Computed values

Calculations on interstitial N paired with Ru substituting for Cu in copper dialuminide (I4/mcm) (θ phase structure, 96-site supercell, 5.71 Å apart, sharing no host neighbours, N beside 4 Al) with r2SCAN yield a shortest N-Al distance of 1.88 Å.